At the ωB97M-V//r2SCAN+rVV10 level, the reaction O-H* + Hf(MeCp)2Me(OMe) → O-Hf(MeCp)2(OMe)* + CH4 (Hf(MeCp)2Me(OMe) = methoxo(methyl)bis(methylcyclopentadienyl)hafnium) at a full inhibitor layer of aniline (bound by aniline + OH* → C6H6N* + H2O; 4.2 per nm²), less one molecule per cell, on a-HfO<sub>2</sub> slab with 6.7 surface OH per nm² (surface cell area 1.19 nm²) (remark: not checked against measurements; a surface atom is drawn up, over an unknown barrier; an unconfirmed saddle; one patch of a glass that a learned potential made) shows a saddle-point energy relative to the isolated reactants of 1.51 eV, an activation barrier relative to the adsorbed state of 2.63 eV and a change in transition-state energy due to the inhibitor (inhibited − uninhibited, most favorable site on each) of 2.00 eV.
According to r2SCAN+rVV10, the reaction Si-O + NH3 → Si-NH2 + H-O of one molecule with one Si-O bond in organosilicate glass (SiCOH) with CH2 as a quarter of its bridges (modelled as Si32C16O48H32) (mean over 3 typical bonds) (remark: barely checked against measurements; the glass is a bond-switching model; probably about 0.2 eV too low, to judge by coupled cluster on molecules) has a reaction barrier measured from the free molecule and the empty glass of 1.99 eV and an energy barrier relative to the most stable pre-reaction complex at the bond of 2.19 eV.
At the PBE0-D3(BJ) on r2SCAN+rVV10 geometries level, the reaction Si-CH3 + HBr → Si-Br + CH4 of one molecule with one Si-CH3 bond in organosilicate glass (SiCOH) with CH3/Si = 2/3 (Si<sub>27</sub>C<sub>18</sub>O<sub>45</sub>H<sub>54</sub> model) (scissile bond of 1.85 Å chosen to give a low-energy product, attacked Si center bearing 3 O and 1 C, departing C bearing 3 H and 1 Si, angled 111°, 111° and 111° from that bond) (remark: barely checked against measurements; the glass is a bond-switching model; probably about 0.2 eV too low, to judge by coupled cluster on molecules) shows a reaction barrier measured from the free molecule and the empty glass of 1.59 eV and an energy barrier relative to the most stable pre-reaction complex at the bond of 1.69 eV.
According to r2SCAN+rVV10, the etch step (*Si)2(*SiH)SiH + I(g) → (*Si)2(*SiH)Si• + HI(g) (I• taking H) on (2×1)-reconstructed Si(100) surface with each dimer atom capped by a single H (cell area 1.18 nm²) (remark: this method missed its lab check on barriers; a lower path may exist; semilocal DFT tends to lower or remove radicals' barriers; the products lie above the transition state; the saddle covers only part of the step; without the halogen atom's spin-orbit coupling) has a ΔE<sub>TS</sub> vs. isolated reactants of -0.47 eV.
At the r2SCAN+rVV10 level, the reaction Si-N + H2 → Si-H + H-N of one molecule with one Si-N bond in a-SiBCN (8 at.% H, Si<sub>28</sub>B<sub>24</sub>N<sub>54</sub>C<sub>8</sub>H<sub>10</sub> supercell) (minimum encountered when sampling such bonds) (remark: barely checked against measurements; the glass is a bond-switching model; this glass's gap and easiest reactions may be those of defects; probably about 0.2 eV too low, to judge by coupled cluster on molecules; the molecule may have easier ways to react) shows a reaction barrier measured from the free molecule and the empty glass of 0.81 eV.
According to r2SCAN+rVV10, the reaction [C6H5N]H* + HfCl4 → [C6H5N]HfCl3* + HCl at a full inhibitor layer of aniline (bound by aniline + OH* → C6H6N* + H2O; 3.9 per nm²) on a-Ta<sub>2</sub>O<sub>5</sub> slab with 4.7 surface OH per nm² (surface cell area 1.27 nm²) (remark: not checked against measurements; one patch of a glass that a learned potential made; the slab has a lower form) has a saddle-point energy relative to the isolated reactants of 1.35 eV, an activation barrier relative to the adsorbed state of 1.97 eV, an energy of the adsorbed products relative to the separated reactants of 1.09 eV and a ΔE<sub>rxn</sub> (separated reactants → separated products) of 1.18 eV.
At the optB88-vdW//r2SCAN+rVV10 level, the reaction Mo(PhEt)2 → Mo(PhEt)* + PhEt* (Mo(PhEt)2 = bis(ethylbenzene)molybdenum) at a full inhibitor layer of ethanol (bound by EtOH → C2H5O* + ½ H2; 5.9 per nm²) on Mo(110) (clean surface) (surface cell area 1.54 nm²) (remark: not checked against measurements; from a constrained structure, not a true saddle; the inhibitors move aside, over an unknown barrier; the top may be a constrained point on the way into the layer) shows a saddle-point energy relative to the isolated reactants of 3.92 eV, an activation barrier relative to the adsorbed state of 4.56 eV and a change in transition-state energy due to the inhibitor (inhibited − uninhibited, most favorable site on each) of 6.85 eV.
At the rev-vdW-DF2//r2SCAN+rVV10 level, the reaction MoO2Br2 → MoO2Br* + Br* at a full inhibitor layer of acetylacetone (enol) (bound by Hacac + OH* → C5H7O2* + H2O; 3.6 per nm²), less one molecule per cell, on a-Al<sub>2</sub>O<sub>3</sub> slab with 7.2 surface OH per nm² (surface cell area 1.11 nm²) (remark: not checked against measurements; from a constrained structure, not a true saddle; one patch of a glass that a learned potential made; the slab has a lower form) shows a saddle-point energy relative to the isolated reactants of 0.25 eV, an activation barrier relative to the adsorbed state of 1.05 eV and a change in transition-state energy due to the inhibitor (inhibited − uninhibited, most favorable site on each) of 0.40 eV.
According to rev-vdW-DF2//r2SCAN+rVV10, the reaction [C5H7O2]* + Ru(tmm)(CO)3 → [C5H7O2]Ru(tmm)(CO)2* + CO (Ru(tmm)(CO)3 = tricarbonyl(trimethylenemethane)ruthenium) at a full inhibitor layer of acetylacetone (enol) (bound by Hacac → C5H7O2* + H*; 2.6 per nm²) on bare C54-TiSi2(001) (1.57 nm² cell) (remark: not checked against measurements; a higher saddle may lie on the way; from a constrained structure, not a true saddle; the slab has a lower form) has a saddle-point energy relative to the isolated reactants of 2.33 eV and an activation barrier relative to the adsorbed state of 2.74 eV.
According to r2SCAN+rVV10, the reaction Hf(NMe2)4 → C8H23HfN4* + H* (by C-H scission; Hf(NMe2)4 = tetrakis(dimethylamido)hafnium) at a full inhibitor layer of ethanol (bound by EtOH → C2H5O* + ½ H2; 5.4 per nm²), less one molecule per cell, on Co(0001) (clean surface) (surface cell area 1.47 nm²) (remark: not checked against measurements; the reference layer relaxed to a lower form) has a saddle-point energy relative to the isolated reactants of 0.61 eV, an activation barrier relative to the adsorbed state of 1.26 eV and an energy of the adsorbed products relative to the separated reactants of -0.18 eV.
At the rev-vdW-DF2//r2SCAN+rVV10 level, the reaction Ru(chd)(CO)3 → RuC9H8O3* (in which its Ru-C bond parts; Ru(chd)(CO)3 = tricarbonyl(1,3-cyclohexadiene)ruthenium) on Pt(111) (clean surface) (surface cell area 1.07 nm²) (remark: r2SCAN+rVV10 missed its lab check on barriers; its electronic state is in doubt; the saddle may be that of another motion) shows a saddle-point energy relative to the isolated reactants of -0.48 eV.
According to ωB97M-V//r2SCAN+rVV10, the reaction O-[C3H9Si]* + SiH(NMe2)3 → O-SiH(NMe2)2* + [C3H9Si]NMe2 (SiH(NMe2)3 = tris(dimethylamino)silane) at a full inhibitor layer of (dimethylamino)trimethylsilane (bound by SiMe3(NMe2) + H* → SiC3H9* + C2H7N; 2.8 per nm²), less one molecule per cell, on a-SiO<sub>2</sub> slab with 4.1 surface OH per nm² (surface cell area 1.45 nm²) (remark: not checked against measurements; one patch of a glass that a learned potential made; the slab has a lower form) has a saddle-point energy relative to the isolated reactants of 1.41 eV, an activation barrier relative to the adsorbed state of 2.21 eV, an energy of the adsorbed products relative to the separated reactants of -0.41 eV and a ΔE<sub>rxn</sub> (separated reactants → separated products) of -0.03 eV.
At the optB88-vdW//r2SCAN+rVV10 level, the reaction Si(nPr)(OMe)3 → Si(nPr)(OMe)2* + OMe* (Si(nPr)(OMe)3 = trimethoxy(propyl)silane) on bare W(110) (1.13 nm² cell) (remark: r2SCAN+rVV10 missed its lab check on barriers) shows a saddle-point energy relative to the isolated reactants of -1.91 eV.
At the optB88-vdW//r2SCAN+rVV10 level, the reaction [C2H6N]* + Ru(PhEt)(Et-chd) → [C2H6N]Ru(PhEt)* + Et-chd (Ru(PhEt)(Et-chd) = (1-ethyl-1,4-cyclohexadiene)(ethylbenzene)ruthenium) at a full inhibitor layer of bis(dimethylamino)dimethylsilane (bound by SiMe2(NMe2)2 → SiC4H12N* + C2H6N*; 1.1 per nm²), less one molecule per cell, on bare TiN(100) surface (surface cell area 1.78 nm²) (remark: not checked against measurements; from a constrained structure, not a true saddle; its electronic state is in doubt) shows a saddle-point energy relative to the isolated reactants of 2.31 eV and an activation barrier relative to the adsorbed state of 3.65 eV.
According to RPBE//r2SCAN+rVV10, the reaction PH3(g) → PH2* + H* (dissociative adsorption) at the two atoms of one dimer (bare Si and bare Si) on clean Si(001)-(2×1) with one top-layer P neighbour that is not bonded to the reaction site, at the nearest like site (2.36 nm² supercell) (remark: r2SCAN+rVV10 missed its lab check on barriers) has an energy of the transition state above the separated reactants of -0.04 eV and a reverse barrier height E<sub>b</sub>,rev of 1.78 eV.
At the r2SCAN+rVV10 level, the reaction Si-Si + NH3 → Si-NH2 + H-Si of one molecule with one Si-Si bond in hydrogenated amorphous silicon carbide (a-SiC:H, 42 at.% H, Si<sub>40</sub>C<sub>44</sub>H<sub>60</sub> cell) (average of 3 typical bonds) (remark: barely checked against measurements; the glass is a bond-switching model; probably about 0.2 eV too low, to judge by coupled cluster on molecules; many such bonds gave no path; at some sites the attacked bond doesn't fully break) shows a reaction barrier measured from the free molecule and the empty glass of 2.85 eV and an energy barrier relative to the most stable pre-reaction complex at the bond of 2.55 eV.
At the r2SCAN+rVV10 level, the reaction RuO4 → RuO3* + O* at a full inhibitor layer of butylphosphonic acid (bound by BuPO3H2 → PC4H10O3* + ½ H2; 5.4 per nm²) on bare Cu(111) (1.48 nm² cell) (remark: not checked against measurements; a higher saddle may lie on the way; from a constrained structure, not a true saddle; the inhibitors move aside, over an unknown barrier) shows a saddle-point energy relative to the isolated reactants of 0.83 eV and a change in transition-state energy due to the inhibitor (inhibited − uninhibited, most favorable site on each) of 3.64 eV.
At the PBE0-D3(BJ) on r2SCAN+rVV10 geometries level, the reaction Si-O + H2O → Si-OH + H-O of one molecule with one Si-O bond in phosphosilicate glass with one P to eight Si (modelled as Si32P4O74) (at one 1.65 Å bond picked for a low product, with the attacked Si bonded to 4 O, and the leaving O to 1 P and 1 Si at an angle of 130° to the bond) (remark: barely checked against measurements; the glass is a bond-switching model; probably about 0.2 eV too low, to judge by coupled cluster on molecules) shows a reaction barrier measured from the free molecule and the empty glass of 0.67 eV and an energy barrier relative to the most stable pre-reaction complex at the bond of 1.06 eV.
According to rev-vdW-DF2//r2SCAN+rVV10, the reaction [C5H7O2]* + RuCpEt(CO)2 → [C5H7O2]Ru(C5H5)Et(CO)* + CO (RuCpEt(CO)2 = dicarbonyl(cyclopentadienyl)(ethyl)ruthenium) at a full inhibitor layer of acetylacetone (enol) (bound by Hacac + NH2* → C5H7O2* + NH3; 3.4 per nm²), less one molecule per cell, on amorphous Si<sub>3</sub>N<sub>4</sub> film surface with NH<sub>2</sub> and NH site densities of 4.3 and 4.3 nm⁻², respectively (surface cell area 1.16 nm²) (remark: not checked against measurements; an unconfirmed saddle; its edge-sharing tetrahedra may be unusually reactive; one patch of a glass that a learned potential made; the slab has a lower form) has a saddle-point energy relative to the isolated reactants of 1.58 eV and an activation barrier relative to the adsorbed state of 2.36 eV.
At the PBE0-D3(BJ) on r2SCAN+rVV10 geometries level, the reaction Si-N + HF → Si-F + H-N of one molecule with one Si-N bond in amorphous silicon nitride with excess silicon and 13 at.% incorporated H (SiN:H, simulated as Si<sub>52</sub>N<sub>56</sub>H<sub>16</sub>) (attack on Si with 3 N and 1 Si neighbours at one 1.75 Å bond chosen for a low-lying transition state, the departing N joined to 3 Si at 113° and 116° to the bond) (remark: barely checked against measurements; the glass is a bond-switching model; probably about 0.2 eV too low, to judge by coupled cluster on molecules; the attacked bond doesn't fully break) shows a reaction barrier measured from the free molecule and the empty glass of -0.24 eV and an energy barrier relative to the most stable pre-reaction complex at the bond of 0.45 eV.
According to HSE06-D3(BJ)//r2SCAN+rVV10, the reaction Cl* + Si2H6 → H* + SiH2(SiH3)Cl on Si<sub>0.5</sub>Ge<sub>0.5</sub>(100)-(2×1) slab with one Cl adsorbed on each atom of the surface dimers (surface cell area 1.22 nm²) (remark: r2SCAN+rVV10 missed its lab check on barriers; a lower path may exist; one random arrangement of the alloy) has a saddle-point energy relative to the isolated reactants of 1.07 eV.
At the HSE06-D3(BJ)//r2SCAN+rVV10 level, the reaction HfCl4 → HfCl3* + Cl* at a full inhibitor layer of butanethiol (bound by BuSH + OH* → C4H9S* + H2O; 5.2 per nm²) on a-InGaZnO<sub>4</sub> slab with 6.9 surface OH per nm² (surface cell area 1.16 nm²) (remark: not checked against measurements; a surface atom is drawn up, over an unknown barrier; one patch of a glass that a learned potential made; the slab has a lower form; the top may be a constrained point on the way into the layer) shows a saddle-point energy relative to the isolated reactants of 0.44 eV and a change in transition-state energy due to the inhibitor (inhibited − uninhibited, most favorable site on each) of 2.30 eV.
According to rev-vdW-DF2//r2SCAN+rVV10, the reaction [C4H10O3P]H* + Ru(EtCp)(dmpd) → [C4H10O3P]Ru(EtCp)* + Hdmpd (Ru(EtCp)(dmpd) = (2,4-dimethylpentadienyl)(ethylcyclopentadienyl)ruthenium) at a full inhibitor layer of butylphosphonic acid (bound by BuPO3H2 → PC4H10O3* + ½ H2; 5.7 per nm²), less one molecule per cell, on Ru(0001) (clean surface) (surface cell area 1.57 nm²) (remark: not checked against measurements; from a constrained structure, not a true saddle; the reference layer relaxed to a lower form) has a saddle-point energy relative to the isolated reactants of 3.97 eV and an activation barrier relative to the adsorbed state of 4.48 eV.
At the optB88-vdW//r2SCAN+rVV10 level, the reaction O-H* + MoO2Cl2 → O-MoO2Cl* + HCl at a full inhibitor layer of trimethoxy(propyl)silane (bound by Si(nPr)(OMe)3 + H* → SiC5H13O2* + CH4O; 2.0 per nm²) on a-TiO<sub>2</sub> slab with 4.1 surface OH per nm² (surface cell area 1.46 nm²) (remark: not checked against measurements; from a constrained structure, not a true saddle; one patch of a glass that a learned potential made; the products lie above the transition state) shows a saddle-point energy relative to the isolated reactants of -0.78 eV and a change in transition-state energy due to the inhibitor (inhibited − uninhibited, most favorable site on each) of 0.00 eV.
According to r2SCAN on r2SCAN+rVV10 geometries, the reaction Si-C + H2 → Si-H + H-C of one molecule with one Si-C bond in amorphous SiCN:H dielectric whose H atomic fraction is 39% (represented by Si<sub>36</sub>N<sub>22</sub>C<sub>28</sub>H<sub>54</sub>) (average of 3 typical bonds) (remark: barely checked against measurements; the glass is a bond-switching model; probably about 0.2 eV too low, to judge by coupled cluster on molecules) has a reaction barrier measured from the free molecule and the empty glass of 3.34 eV and an energy barrier relative to the most stable pre-reaction complex at the bond of 3.29 eV.
According to r2SCAN+rVV10, the reaction Si-O + H2O → Si-OH + H-O of one molecule with one Si-O bond in amorphous Na2Si2O5 (at one 1.58 Å bond picked as typical, with the attacked Si bonded to 4 O, and the leaving O to 1 Si and 3 Na at angles of 92°, 108° and 132° to the bond) (remark: barely checked against measurements; a learned potential made the glass; other bonds change too; probably about 0.2 eV too low, to judge by coupled cluster on molecules; the search is unsure in glasses with a metal; the attacked bond doesn't fully break) has a reaction barrier measured from the free molecule and the empty glass of 0.97 eV.
According to r2SCAN on r2SCAN+rVV10 geometries, the reaction Al-O + HF → Al-F + H-O of one molecule with one Al-O bond in Al<sub>2</sub>SiO<sub>5</sub> glass (one representative bond, d(Al–O) = 1.75 Å, forming ∠Al–O–Al = 93° and 146°, attacked Al bound to 4 O, leaving O to 3 Al) (remark: barely checked against measurements; a learned potential made the glass; other bonds change too; probably about 0.2 eV too low, to judge by coupled cluster on molecules; the search is unsure in glasses with a metal; a higher saddle may lie on the way) has a reaction barrier measured from the free molecule and the empty glass of 0.89 eV and an energy barrier relative to the most stable pre-reaction complex at the bond of 1.37 eV.